Q: What does DFT (r2SCAN) give for Y2NiGe6 (Cmmm, orthorhombic)?
A: The dNN(Ni–Ge) is 2.43 Å, the shortest Ge–Ge distance is 2.54 Å and the dNN(Y–Ge) is 2.97 Å.

Task: estimate the DFT (r2SCAN) result for BaMg(CO3)2 (barium magnesium carbonate) (R-3, rhombohedral).
Answer: hole effective mass in the ab plane 1.8 m_e and hole mass parallel to the c-axis 41 m_e

Q: What does DFT (r2SCAN) give for SrPt (P6_3/mmc, hexagonal)?
A: The bare conduction-electron plasma energy Ep is 3.44 eV, the minimum unscreened plasma energy over polarizations is 2.36 eV, the lowest bulk plasmon energy is 7.99 eV, the solar energy absorption of an opaque layer is 56 %, the visible light transmission (VLT) through a 10 nm film is 60 % and the energy width ΔE of the hyperbolic window is 0.00 eV.

Q: What does r2SCAN+rVV10 give for RbBiBr4 (C2/c)?
A: The bromine 4p band centre (filled states only, valence band top at zero) is -1.37 eV.

Q: What does DFT (r2SCAN) give for Ca2Pd5Zn5 (Pmmm)?
A: The interband ε2 at 0.5 eV is 77, the interband ε2 at 0.75 eV is 50, the interband ε2 at 1 eV is 39, the interband ε2 at 1.25 eV is 23, the interband ε2 at 1.5 eV is 19 and the interband ε2 at 2 eV is 12.

Q: What does DFT (r2SCAN) give for Y2BiNpO8 (Cmmm)?
A: The heat of formation is -2.88 eV per atom.

Task: estimate the DFT (r2SCAN) result for Na3PaNp2N6 (C2/m).
Answer: Np spin moment magnitude (with SOC) 1.61 μB and net spin magnetic moment including spin–orbit interaction 3.70 μB per formula unit

Q: What does DFT (r2SCAN) give for LaMn4Si2 (Cmmm, orthorhombic)?
A: The plasma frequency ωp is 3.05 eV, the Fermi velocity vF (rms) is 3.56 ×10⁵ m/s, the λ × ρ0 is 20.5 ×10⁻¹⁶ Ω m², the smallest intraband plasma frequency is 2.89 eV, the largest principal value of ωp is 3.19 eV and the ρ0λ along the best axis is 19.0 ×10⁻¹⁶ Ω m².